Calculated properties

HSE06 gives a neutral Zr vacancy (VZr) (site 2 of 2) in MgZrTiO5 (Cm) (48-atom supercell, referenced to the pure elements) (remark: doubtful) a defect formation enthalpy ΔH_f of 17.22 eV.

r²SCAN predicts that the neutral Se self-interstitial (Se(i)) in MgZn5Se2Te4 (P3m1) (36-atom supercell, referenced to the pure elements) has a defect formation enthalpy ΔH_f of 1.28 eV.

SCAN gives a neutral S-on-Pb antisite in PbCdSnS3 (P3m1) (24-atom cell, from the pure elements) (remark: doubtful: it includes the strain energy of another functional's geometry) a defect formation enthalpy ΔH_f of 1.52 eV.

r2SCAN+D4 gives a neutral Ga vacancy (VGa) (next to 4 As) in Ga4As3Sb (Pmm2) (32-atom supercell, referenced to the pure elements) (remark: doubtful: it includes the strain energy of another functional's geometry) a defect formation enthalpy ΔH_f of 3.65 eV.

r2SCAN+D3(BJ) predicts that neutral antisite Zn on the Ti sublattice (ZnTi) in Ti2NbZn (P4/mmm) (32-atom supercell, referenced to the pure elements) has a defect formation enthalpy ΔH_f of 0.20 eV.

PBEsol predicts that a neutral H vacancy (site 2 of 2) in K3H2GeNO3 (P-1) (40-atom cell, from the pure elements) has a defect formation enthalpy ΔH_f of 2.67 eV.

r²SCAN predicts that the neutral Te self-interstitial (Te(i)) in CaMo6Te6 (P-6) (26-atom supercell, referenced to the pure elements) has a defect formation enthalpy ΔH_f of 2.17 eV.

vdW-DF3-opt2 predicts that neutral antisite Pd on the Zr sublattice (PdZr) in ZrPdSi (Pnma) (24-atom supercell, referenced to the pure elements) has a defect formation enthalpy ΔH_f of 2.15 eV.

HSE06 gives the neutral Pt self-interstitial (Pt(i)) in SrPt4ZnSb (P-1) (42-atom supercell, referenced to the pure elements) (remark: doubtful: it includes the strain energy of another functional's geometry) a defect formation enthalpy ΔH_f of 2.23 eV.

optPBE-vdW gives a neutral Co vacancy (VCo) in Hf3Co4Si4 (Immm) (33-atom supercell, referenced to the pure elements) (remark: doubtful: it includes the strain energy of another functional's geometry) a defect formation enthalpy ΔH_f of 1.75 eV.

optB88-vdW predicts that a neutral As vacancy (VAs) (site 2 of 2) in Y8SiAs4S3 (R-3m) (32-atom supercell, referenced to the pure elements) (remark: doubtful: it includes the strain energy of another functional's geometry) has a defect formation enthalpy ΔH_f of 3.98 eV.

OFR2 gives a neutral Pt vacancy (VPt) (site 3 of 4) in Mg2RuPt9 (P4/mmm) (24-atom supercell, referenced to the pure elements) (remark: doubtful: it includes the strain energy of another functional's geometry) a defect formation enthalpy ΔH_f of 1.75 eV.